Within r²SCAN, Fe2Ni intermetallic (P-3m1, no. 164) is found to have an Im ε_inter at ħω = 3 eV of 14 and an Im ε_inter at ħω = 5 eV of 6.1. Within r²SCAN, PtCuAuIn intermetallic (I-4m2, no. 119) is found to have an Im ε_inter at ħω = 0.5 eV of 43, an Im ε_inter at ħω = 0.75 eV of 26, an Im ε_inter at ħω = 1 eV of 17, an Im ε_inter at ħω = 1.25 eV of 13, an Im ε_inter at ħω = 1.5 eV of 11 and an Im ε_inter at ħω = 2 eV of 10. Within r²SCAN, Cu3Al (Pm-3n) is found to have an Im ε_inter at ħω = 3 eV of 14 and an Im ε_inter at ħω = 5 eV of 6.9. Within r²SCAN, Sr2AlIrO6 (strontium aluminum iridium oxide) (Fm-3m, no. 225) is found to have an Im ε_inter at ħω = 3 eV of 2.2 and an Im ε_inter at ħω = 5 eV of 0.91.